Simulation summary

Sr2AgGa (Amm2), Ba substituting for Sr (next to 4 Ag and 3 Ga), 1 in 12 / r2SCAN / a-axis lattice constant: 4.753 Å / lattice constant b: 4.629 Å / c lattice constant: 11.59 Å / doped-site bond distance d_avg, averaged over the 7 nearest neighbours: 3.476 Å / ΔV/V (per-atom volumes): 1.184 %
alpha-nickel molybdate, Na_Mo (site 2 of 2), 1 in 4 / PBEsol / total spin moment per cell: 7.004 μ_B / largest single-site spin moment (m_max): 1.519 μ_B
CsRb2MgBr5 (Immm, #71), (100) surface, 5.2 Å film / HISS / theoretical minimum direct band gap: 5.275 eV
Y2Ni4AlGe3 (P-4m2, #115) / PBEsol / cell volume per atom: 15.5 Å³/atom